Task: estimate the rVV10 result for Hf$_{3}$Se$_{4}$Te$_{2}$ [P-3m1].
Answer: elastic stiffness constant C$_{33}$ 41.71 GPa, elastic stiffness constant C$_{44}$ 11.14 GPa and Hill-averaged Poisson ratio 0.238

Task: estimate the DFT-PBEsol result for GaAl$_{2}$B$_{2}$As$_{5}$ [Imm2].
Answer: lowest zone-center optical phonon frequency (negative if imaginary) 63.29 1/cm, orientation-averaged phonon thermal conductivity at room temperature 25.49 W m⁻¹ K⁻¹ and directionally averaged lattice thermal conductivity at room temperature without isotope scattering 26.20 W m⁻¹ K⁻¹

Q: What does DD-PBE0 give for Zn$_{6}$S$_{5}$Se [R3m]?
A: The calculated band-gap energy is 2.91 eV.

Task: estimate the hybrid DFT (HSE06) result for K3LiO2 [Pn-3m].
Answer: volume per atom 19.4 A^3/atom

Task: estimate the PET-OMAD-S (machine-learned potential) result for Cd5SSe2Te2 [R3m] (remark: without LO-TO splitting).
Answer: highest Γ-point phonon frequency 202 1/cm

Task: estimate the PET-MAD-S 1.6 (machine-learned potential) result for In$_{2}$Ga$_{2}$Sb$_{3}$As [P3m1] (ε$_{biax}$ = +3% in the (0001) plane).
Answer: volume per atom 31.8 A^3/atom

Task: estimate the DFT-PBEsol result for Mg3BN3 [P4/mmm] (+2.4% uniaxial strain along [110], other dimensions held) (remark: doubtful: the gap is so narrow that the bands may be crossed or inverted).
Answer: calculated direct gap E$_{g}$,dir 0.237 eV

Task: estimate the DFT-PBEsol result for SrLaAuS$_{3}$ [Cmcm].
Answer: volume per atom 23.6 A^3/atom

Q: What does DFT-PBEsol give for LaIrRh [Imma]?
A: The formation energy is -0.68 eV per atom.

Q: What does DFT-PBEsol give for Cs$_{2}$AuH$_{5}$ [I4mm] (remark: doubtful)?
A: The one-third of the trace of the high-frequency dielectric tensor is 3.287 and the long-wavelength index of refraction (isotropic average) is 1.813.

Q: What does DFT-PBEsol give for Ba2LaTaO6 [C2/m] (at 2.5 GPa)?
A: The calculated band-gap energy is 3.61 eV.

Task: estimate the MACE-MPA-0 (machine-learned potential) result for Zr$_{4}$AsO$_{2}$S [P-6m2].
Answer: lowest zone-center optical phonon frequency (negative if imaginary) 82.46 1/cm

Task: estimate the DFT-PBEsol result for ZrTiVS6 [P3m1] (remark: doubtful: it includes the strain energy of another functional's geometry).
Answer: formation energy -1.29 eV per atom

Task: estimate the HISS result for HgPb$_{2}$ICl$_{3}$ [Cm].
Answer: calculated band-gap energy 2.78 eV

Q: What does DFT-PBEsol give for Rb2SrCd2S4 [C2/m] (-1% biaxial strain in the (001) plane)?
A: The volume per atom is 27.5 A^3/atom.

Task: estimate the hybrid DFT (HSE06) result for Hf$_{4}$SnPN$_{2}$ [P-6m2].
Answer: formation energy -1.27 eV per atom

Task: estimate the DFT-PBEsol result for ScTaO$_{4}$ [I-4m2].
Answer: lowest zone-center optical phonon frequency (negative if imaginary) 108.9 1/cm, one-third of the trace of the high-frequency dielectric tensor 4.803, orientation-averaged phonon thermal conductivity at room temperature 12.24 W m⁻¹ K⁻¹, in-plane (⊥ c) lattice thermal conductivity at room temperature 16.24 W m⁻¹ K⁻¹, directionally averaged lattice thermal conductivity at room temperature without isotope scattering 12.25 W m⁻¹ K⁻¹ and long-wavelength index of refraction (isotropic average) 2.192

Q: What does DFT-PBEsol give for RbPTe$_{3}$ [Immm]?
A: The ρ$_{calc}$ is 5.149 g cm⁻³, the avg. NN distance r$_{NN}$ is 2.734 angstrom, the lattice constant a is 7.527 angstrom, the b is 7.839 angstrom, the c-axis lattice parameter is 10.91 angstrom and the average distance from the Te site to its first coordination shell is 2.537 angstrom.

Task: estimate the vdW-DF3-opt1 result for Li$_{2}$MgHgF$_{6}$ [R3] (+1% uniaxial strain parallel to [0001]).
Answer: calculated direct gap E$_{g}$,dir 2.939 eV

Task: estimate the hybrid DFT (HSE06) result for Zn$_{6}$S$_{5}$Te [Cm] (+2% uniaxial strain parallel to [010]).
Answer: calculated band-gap energy 1.94 eV

Measurements on unstrained Ta (Im-3m) find a band gap of 0 eV (a metal, no gap).
Q: What does hybrid DFT (HSE06) give for bcc Ta (-1.2% uniaxial strain parallel to [111])?
A: The calculated band-gap energy is 0.00 eV.

Q: What does PET-OMat-S (machine-learned potential) give for SnPbSeTe [C2]?
A: The enthalpy of mixing ΔH$_{mix}$ from the Pmm2 end members Pb$_{2}$SeTe and Sn$_{2}$SeTe is 1.460 meV/atom.

Task: estimate the PBEsol+DMFT result for GdFe2Si2 [I4/mmm].
Answer: maximum PM-phase persistent d-shell moment 0.341 μ_B, maximum short-time (τ = 0) d-shell moment 1.713 μ_B and quasiparticle mass enhancement 1.413

Task: estimate the RS-DDH result for BaNiZnBr$_{6}$ [P312].
Answer: highest spin magnetic moment among all atomic sites 1.622 μ_B

Q: What does rSCAN give for CdSnAsSb [R3m] (uniaxially strained by +4.5% along [0001], zero transverse strain)?
A: The DOS within ~0.2 eV of E$_{F}$ is 0.051 states/eV per atom, the total energy per atom referenced to zero strain is 12.60 meV/atom and the uniaxial stress σ (positive in tension) is 2.675 GPa.

Task: estimate the hybrid DFT (HSE06) result for BaCaAu$_{2}$As$_{2}$ [C2/m].
Answer: volume per atom 24.8 A^3/atom

Task: estimate the DFT-PBEsol result for Li$_{2}$GaAlSe$_{2}$S$_{2}$ [C2].
Answer: formation energy -1.05 eV per atom

Q: What does DFT-PBEsol give for TaGeSe2 [P-6m2] (remark: without LO-TO splitting)?
A: The highest Γ-point phonon frequency is 286 1/cm.

Q: What does MACE-MPA-0 (machine-learned potential) give for YNiB$_{2}$ [Amm2]?
A: The volume per atom is 13.7 A^3/atom.

Task: estimate the PET-OMAD-S (machine-learned potential) result for Y$_{2}$ScGa$_{6}$ [P6/mmm] (remark: without LO-TO splitting).
Answer: highest Γ-point phonon frequency 298 1/cm

Task: estimate the mBJ result for YSH [P-6m2].
Answer: calculated direct gap E$_{g}$,dir 2.976 eV

Task: estimate the DFT-PBEsol result for B$_{2}$Al$_{2}$PSb$_{2}$As [C2] (remark: doubtful: the gap is so narrow that the bands may be inverted).
Answer: effective mass of electrons 0.35 m_e